First-principles data

With Stillinger-Weber (force field), we obtain for ordered Zn0.75Hg0.25Se [P-43m, no. 215] a formation energy referenced to the F-43m phases of ZnSe and HgSe of 9.865 meV per atom.